Simulation summary

## β-ZrF4(100), reaction ZrCl* + F* + HCl(g) → ZrCl2* + HF(g) at a top Zr atom (originally bonded to 6 F), 1.54 nm² cell
r2SCAN+rVV10 results
remark: not checked against measurements
reaction energy of the ligand's uptake: 0.34 eV

## α-AlF3(01-12) at its fivefold site, reaction Al(NMe2)2* + F* + Ga(NMe2)3(g) → Al(NMe2)3* + GaF(NMe2)2(g) at a top Al atom (originally bonded to 5 F), 1.92 nm² cell
ωB97M-V//r2SCAN+rVV10 results
remark: not checked against measurements; a state may be metastable
reaction energy of the ligand's uptake: 0.58 eV

## fluorinated monoclinic ZrO2(-111), with 18.0 F per nm², reaction Zr* + THF(g) → Zr(THF)* at a top Zr atom (originally bonded to already come out onto the surface, 6.4 Å from its site, and has 6 F), in a rebuilt form of the surface, 1.33 nm² cell
r2SCAN+rVV10 results
remark: not checked against measurements; includes a rearrangement of the surface; the surface has many rebuilt forms, and lower ones may exist; the surface is metastable, as it has a lower form
reaction energy of the ligand's uptake: -1.59 eV

## amorphous-state HfF₄, reaction Hf(acac)3* + F* + Sn(acac)2(g) → Hf(acac)4* + SnF(acac)(g) at a top Hf atom (originally bonded to 6 F), 1.39 nm² slab cell
RPBE//r2SCAN+rVV10 results
remark: not checked against measurements; a state may be metastable; crowded by its periodic images; includes a rearrangement of the surface; one site of one small amorphous model
reaction energy of the ligand's uptake: 0.40 eV

## ZrF₄(1̄11) in the β phase, reaction Zr* + F* + H(Me2amd)(g) → Zr(Me2amd)* + HF(g) (Me2amd = N,N'-dimethylacetamidinate) at a top Zr atom (originally bonded to 6 F), 1.80 nm² slab cell
rev-vdW-DF2//r2SCAN+rVV10 results
remark: not checked against measurements
reaction energy of the ligand's uptake: -0.09 eV

## m-HfO₂(1̄11) chlorinated to 9.2 Cl per nm², reaction Hf(hfac)3* + Cl* + Hhfac(g) → Hf(hfac)4* + HCl(g) at a top Hf atom (originally bonded to 4 O and 3 Cl), 1.31 nm² slab cell
rev-vdW-DF2//r2SCAN+rVV10 results
remark: not checked against measurements; a state may be metastable; crowded by its periodic images; includes the strain of a crowded layer; may include a rearrangement of the surface
reaction energy of the ligand's uptake: -0.05 eV

## 5-fold site on the GaF₃(011̄2) surface, reaction Ga(hfac)* + F* + Hhfac(g) → Ga(hfac)2* + HF(g) at a top Ga atom (originally bonded to 5 F), 2.01 nm² slab cell
r2SCAN+rVV10 results
remark: not checked against measurements; a state may be metastable
reaction energy of the ligand's uptake: 0.64 eV

## fluorine-terminated bixbyite-type In₂O₃(111) with a F surface density of 3.4 nm⁻², reaction In(acac)2* + F* + Hacac(g) → In(acac)3* + HF(g) at a top In atom (originally bonded to 3 O and 3 F), 1.78 nm² slab cell
r2SCAN+rVV10 results
remark: not checked against measurements; a state may be metastable
reaction energy of the ligand's uptake: 0.58 eV

## anatase TiO₂(101) fluorinated to 10.3 F per nm², reaction Ti* + F* + Hacac(g) → Ti(acac)* + HF(g) at a top Ti atom (originally bonded to 4 O and 2 F), 1.16 nm² slab cell
rev-vdW-DF2//r2SCAN+rVV10 results
remark: not checked against measurements
reaction energy of the ligand's uptake: -0.10 eV

## amorphous-state AlOF, reaction Al* + F* + Sn(acac)2(g) → Al(acac)* + SnF(acac)(g) at a top Al atom (originally bonded to 4 F and 2 O), with surface reconstruction, 1.39 nm² surface cell
rev-vdW-DF2//r2SCAN+rVV10 results
remark: not checked against measurements; one site of one small amorphous model
reaction energy of the ligand's uptake: -1.13 eV

## fluorinated rutile SnO₂(110) (9.3 F/nm²), reaction Sn(HCOO)* + F* + HCOOH(g) → Sn(HCOO)2* + HF(g) at a top Sn atom (originally bonded to 5 O and 1 F), 1.29 nm² slab cell
ωB97M-V//r2SCAN+rVV10 results
remark: not checked against measurements; a state may be metastable; sensitive to the slab's thickness
reaction energy of the ligand's uptake: 0.73 eV

## fluorinated m-ZrO₂(1̄11) with 18.0 F/nm², reaction Zr(NMe2)* + F* + Ga(NMe2)3(g) → Zr(NMe2)2* + GaF(NMe2)2(g) at a top Zr atom (originally bonded to already come out onto the surface, 6.4 Å from its site, and has 6 F), with surface reconstruction, 1.33 nm² surface cell
rev-vdW-DF2//r2SCAN+rVV10 results
remark: not checked against measurements; includes a rearrangement of the surface; the surface has many rebuilt forms, and lower ones may exist; the surface is metastable, as it has a lower form
reaction energy of the ligand's uptake: 0.22 eV